At the r2SCANh level, Cs2LiTaO4 (Cmc21) shows a net spin moment of 0.00 μB per atom.

According to r2SCAN+rVV10, Ti2AlO (P63/mmc) has a net spin moment of 0.00 μB per atom.

At the r2SCAN level, rocksalt InAs (Fm-3m) shows a net spin moment of 0.00 μB per atom.

At the r2SCAN+rVV10 level, perovskite SrHfS3 (Pnma) shows a net spin moment of 0.00 μB per atom.

At the r2SCANh level, Mn3Ti2SnO12 (manganese titanium tin oxide) (Cmm2) shows a net spin moment of 0.17 μB per atom.

According to PBEsol, intermetallic ScMgGaAl5 (P4/mmm) has a net spin moment of 0.00 μB per atom.

At the r2SCAN level, Al2BeGeAs4 (I-42m) shows a net spin moment of 0.00 μB per atom.

At the r2SCAN+rVV10 level, ordered Bi2Se2.5S0.5 (P2_1/m) shows a net spin moment of 0.00 μB per atom.